DyFeC2 (space group Amm2), dilute Si impurity
functional: DFT (r2SCAN)
remark: it replaces Fe; with a chemical potential of 0.0 eV for the replaced atom
heat of solution from its element: 0.98 eV

Ta2N (space group P-31m), dilute Si solute
functional: DFT (r2SCAN)
remark: it replaces N; with a chemical potential of -3.08 eV for the replaced atom
heat of solution from its element: 2.10 eV

Sc5Ge4 (space group Pnma), dilute As impurity
functional: DFT (r2SCAN)
remark: it replaces Ge; with a chemical potential of -0.87 eV for the replaced atom
heat of solution from its element: -2.23 eV

elemental silver (space group Fm-3m), dilute Zr impurity
functional: DFT (r2SCAN)
remark: it replaces Ag
heat of solution from its element: 0.43 eV
heat of solution at saturation: 0.67 eV
change of volume: 4.9 Å³ per solute atom
strongest binding with a neighbouring vacancy: -0.10 eV

tungsten semicarbide (space group Pbcn), dilute F-on-C substitution (F(C))
functional: DFT (r2SCAN)
remark: with a chemical potential of -0.35 eV for the replaced atom
heat of solution from its element: 2.14 eV

Ni3Sn4 (space group C2/m), dilute Ge impurity
functional: DFT (r2SCAN)
remark: it replaces Sn; with a chemical potential of 0.0 eV for the replaced atom
heat of solution from its element: 0.18 eV

Mo2Ga2C (space group P63/mmc), dilute Si impurity
functional: DFT (r2SCAN)
remark: it replaces Ga; with a chemical potential of -0.18 eV for the replaced atom
heat of solution from its element: -0.12 eV

CeZn3 (space group Pnma), dilute Fe impurity
functional: DFT (r2SCAN)
remark: it replaces Zn; with a chemical potential of -0.3 eV for the replaced atom
heat of solution from its element: 0.82 eV

A15 niobium-germanium, dilute C-on-Ge substitution (C(Ge))
functional: DFT (r2SCAN)
remark: with a chemical potential of -1.53 eV for the replaced atom
heat of solution from its element: 2.09 eV

Zr5Pb3S (space group P63/mcm), dilute N-on-S substitution (N(S))
functional: DFT (r2SCAN)
remark: with a chemical potential of -3.92 eV for the replaced atom
heat of solution from its element: -3.43 eV

TaRu3 (space group P-6m2), dilute Rh impurity
functional: DFT (r2SCAN)
remark: it replaces Ta; with a chemical potential of -1.07 eV for the replaced atom
heat of solution from its element: -2.26 eV

TaPd (space group P4/nmm), dilute Ba impurity
functional: DFT (r2SCAN)
remark: it replaces Ta; with a chemical potential of -0.13 eV for the replaced atom
heat of solution from its element: 3.89 eV

η-AuSn4 (space group Ccce), dilute Si impurity
functional: DFT (r2SCAN)
remark: it replaces Sn; with a chemical potential of 0.0 eV for the replaced atom
heat of solution from its element: 0.81 eV

CaAg2Ge2 (space group I4/mmm), dilute B solute on Ge's site
functional: DFT (r2SCAN)
remark: with a chemical potential of -0.09 eV for the replaced atom
heat of solution from its element: 1.54 eV

fcc iridium (space group Fm-3m), dilute Sr impurity
functional: DFT (r2SCAN)
remark: it replaces Ir
heat of solution from its element: 3.12 eV
heat of solution at saturation: 4.26 eV
change of volume: 10.2 Å³ per solute atom
strongest binding with a neighbouring vacancy: 0.70 eV

niobium phosphide (space group I41md), dilute Sn impurity
functional: DFT (r2SCAN)
remark: it replaces P; with a chemical potential of -1.6 eV for the replaced atom
heat of solution from its element: 2.01 eV

FeB-type titanium monosilicide, dilute Ga impurity
functional: DFT (r2SCAN)
remark: it replaces Si; with a chemical potential of -0.59 eV for the replaced atom
heat of solution from its element: -0.05 eV

L12 scandium trialuminide, dilute Cu impurity
functional: DFT (r2SCAN)
remark: it replaces Al; with a chemical potential of -0.33 eV for the replaced atom
heat of solution from its element: -0.24 eV

bcc tantalum metal, dilute Y impurity
functional: DFT (r2SCAN)
remark: it replaces Ta
heat of solution from its element: 2.13 eV
heat of solution at saturation: 2.13 eV
change of volume: 8.6 Å³ per solute atom
strongest binding with a neighbouring vacancy: 1.07 eV

C54 TiSi2 (space group Fddd), dilute Fe solute
functional: DFT (r2SCAN)
remark: it replaces Ti; with a chemical potential of -1.59 eV for the replaced atom
heat of solution from its element: 0.36 eV

MoCoB (space group Pnma), dilute Y impurity
functional: DFT (r2SCAN)
remark: it replaces Mo; with a chemical potential of -0.58 eV for the replaced atom
heat of solution from its element: 1.51 eV

CaGa4 (space group C2/m), dilute Hf solute
functional: DFT (r2SCAN)
remark: it replaces Ga; with a chemical potential of -0.17 eV for the replaced atom
heat of solution from its element: 0.39 eV

NiPt3Si4 (space group P21/m), dilute As impurity
functional: DFT (r2SCAN)
remark: it replaces Si; with a chemical potential of -0.37 eV for the replaced atom
heat of solution from its element: 0.40 eV

L12 Mn3Ge (space group Pm-3m), dilute Ag solute
functional: DFT (r2SCAN)
remark: it replaces Mn; with a chemical potential of -0.05 eV for the replaced atom
heat of solution from its element: 0.84 eV